DFT results

Ru_Co at the Σ11 (113)[1-10] symmetric tilt grain boundary in CaF2-type CoSi2, 1 solute atom per 0.94 nm² by GGA-PBEsol (remark: not checked against measurements) => E_seg at the most stable segregation site, relative to a substitutional site in bulk CoSi2 (negative if bound) -1.36 eV